bixbyite lanthanum(III) oxide, neutral lanthanum vacancy (V_La) (site 2 of 2), 40-atom cell by HSEsol → computed widest band gap in the vicinity of the Fermi level 4.520 eV, computed energy gap between occupied and unoccupied states 0.144 eV, total spin magnetic moment of the cell 3 μ_B, largest local magnetic moment (spin contribution) 0.256 μ_B [measured: La2O3 (C-form, Ia-3): optical gap 5.6 eV (film, onset of strong absorption, UV absorption edge)]
rhombohedral CoNiC₂O₆ (#148), aluminum replacing nickel (Al_Ni), 1 in 4 by PBE (remark: doubtful) → computed widest band gap in the vicinity of the Fermi level 0.350 eV, computed energy gap between occupied and unoccupied states 0.000 eV